[PBEsol ΔSCF on r2SCAN+rVV10 geometries] Mo(110)-(2×1)-O (θ = 1/2, 3-fold hollow sites), surface Mo atom (bonded to 2 O and 10 Mo, and to C of the adsorbate; 1.1 Å below the adsorbate-free surface's top heavy atom) beside reacted AlMe3 (split into C2H6Al (on O) and CH3 (on Mo)), surface coverage 0.89 nm⁻² (remark: its lab check passed, but had no case like this; other products may be lower): Mo 3d5/2 core-level binding energy (CLBE, Fermi-level reference, aligned to one measured peak) = 228.32 eV, EB(Mo 3d5/2) − EB(substrate Mo 3d5/2) = 0.43 eV